formula & system & method & remark & result \\
\hline
slab model of the monoclinic HfO$_{2}$ (001) surface (P21/c, free-standing, 8 cation layers) & in-plane lattice relaxed, with areas as cut, bare & r²SCAN+rVV10 & not checked against measurements & mean cation q$_{Bader}$ (cation layer 1 from the surface, two-face average) 2.59 e; mean cation q$_{Bader}$ (cation layer 2 from the surface, two-face average) 2.65 e; mean cation q$_{Bader}$ (cation layer 3 from the surface, two-face average) 2.65 e; mean cation q$_{Bader}$ (cation layer 4 from the surface, two-face average) 2.65 e \\
slab model of the monoclinic ZrO$_{2}$ (011) surface (P21/c, free-standing, 8 cation layers) & with 1 × (O replaced by NH) on each face per 38 Å² cell & r²SCAN+rVV10 & not checked against measurements & mean cation q$_{Bader}$ (cation layer 1 from the surface, two-face average) 2.57 e; mean cation q$_{Bader}$ (cation layer 2 from the surface, two-face average) 2.64 e; mean cation q$_{Bader}$ (cation layer 3 from the surface, two-face average) 2.67 e; mean cation q$_{Bader}$ (cation layer 4 from the surface, two-face average) 2.67 e \\
freestanding Hf$_{0.5}$Zr$_{0.5}$O$_{2}$ membrane with (111) faces and 5 cation layers, derived from the polar oIII polymorph (Pca2_1) & polar axis c, Hf and Zr in alternate planes, with 1 × (O added as a peroxide) on each face per 45 Å² cell & r²SCAN+rVV10 & not checked against measurements & mean cation Bader charge Q$_{B}$ in cation layer 1 from the positively polarised surface 2.65 e; mean cation Bader charge Q$_{B}$ in cation layer 2 from the positively polarised surface 2.67 e; mean cation Bader charge Q$_{B}$ in cation layer 3 from the positively polarised surface 2.67 e; mean cation Bader charge Q$_{B}$ in cation layer 4 from the positively polarised surface 2.68 e; mean cation Bader charge Q$_{B}$ in cation layer 5 from the positively polarised surface 2.65 e \\